DFT results

1. HfO$_2$/SiO$_2$ (IL)/Si(110), Si atom (bonded to 3 O at 1.61 to 1.68 Å and 1 Si at 2.36 Å; 1.4 Å from the defect's centre; 1.3 Å into the amorphous SiO2 from the SiO2/HfO2 interface nearest the channel's upper face) at an O vacancy (charge 0; 1.6 Å into the amorphous SiO2 from the SiO2/HfO2 interface nearest the channel's upper face) in a stack: DFT-HSE06 (remark: one small model of the interface) intrinsic-atomic-orbital (IAO) charge of Si (ground state) 1.31 e
2. SnSe$_2$/CuInP$_2$Se$_6$ heterostructure (monolayer on polar monolayer), √3×√3 on 1×1, 30° twist, polar layer lattice-matched by strain, its polarization P directed away from SnSe$_2$, contact at its Cu-free surface: optB86b-vdW (remark: not checked against measurements) interlayer binding energy 20.45 meV/Å², interlayer spacing between the facing atomic planes 3.020 Å, electrostatic potential step (vacuum above minus below) -0.437 V
3. beta-Si3N4 (space group P63/m), Se on N's site, on the 2c site with 3 Si neighbours at a mean 1.73 Å: DD-RSH-CAM (remark: this method missed its lab check) transition level above valence band (+2/+1) 0.95 eV, transition level below conduction band (+2/+1) 5.93 eV, transition level above valence band (+1/-1) 4.50 eV, transition level below conduction band (+1/-1) 2.38 eV
4. the gas-phase reaction Ta(NtBu)(NEtMe)3 + H2O → Ta(NtBu)(NEtMe)2(OH) + HNEtMe: ωB97M(2)//PBE0-D3(BJ) (remark: not checked against measurements) reaction enthalpy at 298 K -44.7 kJ/mol
5. Si2N2O (space group Cmc21), F migration by the interstitial mechanism, path: the lowest for long-range travel along one line, charge -1: DFT-PBEsol (remark: not checked against measurements) lowest principal value of the saddle's elastic dipole less the ground state's orientation average (positive if it expands the crystal) -6.7 eV, middle principal value of the saddle's elastic dipole less the ground state's orientation average (positive if it expands the crystal) 3.5 eV, highest principal value of the saddle's elastic dipole less the ground state's orientation average (positive if it expands the crystal) 10.7 eV
6. Al$_2$Sc (space group Fd$\bar{3}$m), randomly distributed Al_Sc substitutional defects, 5.9 defects per 100 lattice sites, i.e. 18% of the Sc sublattice: r2SCAN on PBEsol geometries density of states at the Fermi level 0.52 states/(eV atom)
7. monoclinic gallium(III) oxide, O$_{\mathrm{i}}$–O$_{\mathrm{i}}$ pair, charge -1, spin 1/2, about Ci symmetry, nucleus: Ga with 6 O at 1.93 to 2.13 Å, 2.6 Å from the atom with the most spin, mean of 2 alike: r2SCAN on HSE06 geometries (remark: this charge is never the stable one) quadrupole coupling eQVzz/h of ⁶⁹Ga 14.2 MHz, net spin on the atom (in its Voronoi cell) -0.002 electrons
8. clean ($\bar{1}$11) surface of HfO$_2$ in the monoclinic phase, band of the rock of CH3 bonded to Si (mixed with the antisymmetric Si-C stretch of CH3 bonded to Si; the 3rd highest in wavenumber of 3 such; 3 modes per cell) at the reacting site after the step SiMe3(NMe2) → SiMe3* + NMe2*, supercell cross-section 1.3 nm²: DFT-PBEsol (remark: such values missed their lab check in r2SCAN+rVV10; the product may have lower forms) harmonic wavenumber (intensity-weighted mean) 655 cm-1
9. natively oxidized Cu (modeled by Cu$_2$O(100), 5.6 μ-OH/nm²) vs amorphous SiO$_2$ (4.1 OH/nm²), initial uptake of MoCl5 after the inhibitor aniline (100 Pa; a full layer wherever it stays), precursor gas at 10 Pa: transition-state theory on optB88-vdW//r2SCAN+rVV10 (no better than guessing on published processes) (remark: r2SCAN+rVV10 missed its lab check on sticking probabilities; first steps on ideal surfaces, not a film's selectivity; one patch of a glass that a learned potential made; the slab has a lower form; this approach missed its lab check on selectivity; uptake on SiO2 may be too low; uptake on oxidised Cu is rough) log10 of the uptake rate on oxidised Cu over that on SiO2 (250 °C) -17.2, log10 of the uptake rate on oxidised Cu over that on SiO2 (400 °C) -13.9, log10 of the uptake rate on oxidised Cu over that on SiO2 (550 °C) -11.4
10. reaction Ta((CH3)3CNH)N* → TaN* + (CH3)3CNH* on N-terminated ε-TaN(10-11): optB88-vdW//rev-vdW-DF2 (remark: this method puts whole depositions too far uphill) reaction energy (each species adsorbed separately) -0.15 eV
11. cyclo[C(CHC)CCCHCH]* on Al-terminated RuAl(100): rev-vdW-DF2 net Bader charge on the adsorbate -3.55 e, work function change on adsorption (one adsorbate per 1.07 nm²) 0.25 eV, highest harmonic wavenumber of the adsorbate 3094 cm-1
12. first intermediate in the aqueous cleavage of the Si-Si bond of Si(SiH3)(OH)2-SiH3 (a cluster model of silicon) by NH2O⁻, 3 further explicit waters, etchant at 1 mol/L, associative path; at this point: adduct: ωB97M-V/SMD//B3LYP-D4 Si-Si Wiberg bond order (bond to the leaving group) 0.89, intrinsic atomic orbital charge on the central Si 1.11 e, intrinsic atomic orbital charge on the leaving Si 0.29 e
13. gaseous RuBr4, name: ruthenium tetrabromide: ωB97M-V//ωB97X-D3(BJ) (remark: a ground state's spin is unsure) Ru 4d share of the extra electron's orbital in the relaxed anion 79 %, Br 4p share of the extra electron's orbital in the relaxed anion 13 %, Ru 5s share of the extra electron's orbital in the relaxed anion 7 %, root-mean-square radius of the extra electron's orbital in the relaxed anion 1.4 Å
14. Zr$_2$Al$_2$O$_7$ with an amorphous structure, reaction Al-O + H2O → Al-OH + H-O of one molecule with one Al-O bond, at one 1.81 Å bond picked as typical, with the attacked Al bonded to 5 O, and the leaving O to 1 Al and 2 Zr at angles of 112° and 133° to the bond, with the molecule beside it, before it reacts: r2SCAN+rVV10 (remark: a learned potential made the glass; other bonds change too) distance from the attacked Al to the leaving O 1.85 Å, distance from the attacked Al to the molecule's O 2.50 Å, distance from the molecule's O to the transferred H 0.98 Å, distance from the leaving O to the transferred H 1.81 Å
15. the reaction CH2CHCC* → CHCHCC* + H* on Ru(10-15): harmonic transition-state theory on RPBE//rev-vdW-DF2 log10 of the forward rate constant in s⁻¹ (200 °C) 6.1, log10 of the forward rate constant in s⁻¹ (300 °C) 7.4, log10 of the forward rate constant in s⁻¹ (400 °C) 8.2, log10 of the backward rate constant in s⁻¹ (300 °C, per site at unit coverages) 7.4
16. amorphous SiO$_2$ with 4.1 OH/nm², reaction Ru(PhEt)(Et-chd) → Ru(PhEt)* + Et-chd (Ru(PhEt)(Et-chd) = (1-ethyl-1,4-cyclohexadiene)(ethylbenzene)ruthenium) at a full inhibitor layer of bis(dimethylamino)dimethylsilane (bound by SiMe2(NMe2)2 + H* → SiC4H12N* + C2H7N; 2.1 per nm²), less one molecule per cell,, lateral cell area 1.45 nm², under 10 Pa of gas: transition-state theory on r2SCAN+rVV10 (remark: not checked against measurements; from a constrained structure, not a true saddle; one patch of a glass that a learned potential made; other bonds change too; the constraint may raise the top; the products lie above the transition state; the reference layer relaxed to a lower form; the slab has a lower form; with estimated vibrations) log10 of the net rate per site in s⁻¹, ignoring competing reactions (150 °C) -28.2, log10 of the net rate per site in s⁻¹, ignoring competing reactions (250 °C) -23.2, log10 of the net rate per site in s⁻¹, ignoring competing reactions (350 °C) -19.8
17. rock-salt MgO with 1 Be for Mg in 16 formula units, stress-free, space group R3m: DFT-PBEsol (remark: not checked against measurements) lowest zone-center optical phonon (32-atom cell, no LO-TO splitting) 193 cm-1, highest zone-center optical phonon (32-atom cell, no LO-TO splitting) 686 cm-1
18. a-InGaZnO (In:Ga:Zn = 3:1:1), In atom (bonded to 5 O; 3.49 Å from the defect) at an O vacancy holding one H (charge -1; as H on metal; the missing O was bonded to 2 In and 2 Zn; nearest metals Ga at 1.6 Å, In at 1.6 Å, Zn at 2.1 Å, Ga at 3.2 Å and Zn at 3.4 Å): DFT-r2SCAN (remark: such values missed their lab check, which had only other elements; a learned potential made the glass; it may ionize in a larger cell; metals trap two of the electrons, and in HSE06 such forms are almost never as stable as charge +1) quadrupole coupling C_Q of ¹¹⁵In 185 MHz, field-gradient asymmetry η 0.22
19. *SiH$_3$F → *SiH$_2$F + *H on t-MoSi$_2$(112) (tetragonal phase, Si-terminated): harmonic transition-state theory on r2SCAN+rVV10//rev-vdW-DF2 (remark: the same calculation in rev-vdW-DF2 missed its lab check on barriers) log10 of the forward rate constant in s⁻¹ (200 °C) 8.8, log10 of the forward rate constant in s⁻¹ (300 °C) 9.2, log10 of the forward rate constant in s⁻¹ (400 °C) 9.6, log10 of the backward rate constant in s⁻¹ (300 °C, per site at unit coverages) -0.2, log10 of the reaction probability per collision from the gas (300 °C) -3.2
20. 3C-SiC (space group F-43m), interstitial Ti, charge +4, no free-carrier scattering, 1e20 defects/cm³: r2SCAN + T-matrix and Boltzmann transport (remark: this method missed its lab check on dopants that give free carriers; the defect's scattering is probably a little low; may not be converged in the phonon mesh) reduction of the lattice thermal conductivity at 300 K 55 %, added thermal resistivity at 300 K 2.4 m K/kW
21. TiBr4 adsorbed on bare TiN(100), coverage 0.86 per nm², intact: r2SCAN+rVV10 shortest bond from adsorbate Br to surface Ti 2.66 Å, shortest bond from adsorbate Ti to surface N 1.97 Å, largest change in Br-Ti bond length on adsorption 0.219 Å
22. oxygen–iridium neutral-atom pair in isolation, pair energy minus the sum of the isolated-atom energies, lowest state found: scalar-relativistic PBE0 (remark: not checked against measurements; lacks spin-orbit coupling, which matters here) interaction energy (1.4 Å apart) -1.622 eV, interaction energy (1.5 Å apart) -3.686 eV
23. a 5-layer stack of WSe2 in AbA CaC AcA CbC BcB stacking, sites lettered from the bottom, anions in capitals: HSE06 on r2SCAN+rVV10 geometries (remark: not checked against measurements) calculated band gap 1.6 eV
24. bixbyite In2O3 (space group Ia-3), Mo on In's site, in its lowest form at each charge: DFT-HSE06 (remark: the supercell may bias an open shell's anisotropy; not checked against measurements) lowest principal value of the elastic dipole (positive if it expands the crystal) (charge +2, Fermi level at the valence band top) -3.6 eV, middle principal value of the elastic dipole (positive if it expands the crystal) (charge +2, Fermi level at the valence band top) -3.2 eV, highest principal value of the elastic dipole (positive if it expands the crystal) (charge +2, Fermi level at the valence band top) -0.7 eV